First-principles data

Formula  Symmetry  Functional  Energy relative to the composition-weighted average of MgHfCuZn and MgHfAgZn in their F-43m forms [meV atom⁻¹]
Mg2Hf2CuAgZn2  P-4m2, tetragonal  PET-OMat-S (machine-learned potential)  0.999